Computed values

Compound	Symmetry	Functional	Pressure shift rate of the highest-frequency vibrational mode [cm-1/GPa]	Grüneisen parameter of the highest-frequency mode	Smallest Gruneisen parameter of phonon modes at 50 cm-1 and above	Bulk modulus B [GPa]
Sr2RhO4	I4/mmm	DFT (r2SCAN)	11.3	2.51	0.44	140